According to DFT-r2SCAN, CaAl₄O₇ [C2/c] has a r2SCAN Eg w/o SOC of 5.10 eV. At the DFT-r2SCAN level, SrCuSbS₃ [P2₁/m] shows a r2SCAN Eg w/o SOC of 1.05 eV. At the DFT-r2SCAN level, La₅O₄(TeO₃)₂Cl₃ [C2/m] shows a r2SCAN Eg w/o SOC of 3.95 eV. According to DFT-r2SCAN, K₃YSb₂Te₆ [C2/m] has a r2SCAN Eg w/o SOC of 1.66 eV. According to DFT-r2SCAN, TlTiO(PO₄) [Pnna] has a r2SCAN Eg w/o SOC of 2.68 eV. According to DFT-r2SCAN, AsSeCl [P3m1] has a r2SCAN Eg w/o SOC of 1.32 eV. At the DFT-r2SCAN level, CsKCrO₄ [P2₁/m] shows a r2SCAN Eg w/o SOC of 3.48 eV. At the DFT-r2SCAN level, C12H24INaO6 [R-3] shows a r2SCAN Eg w/o SOC of 4.90 eV.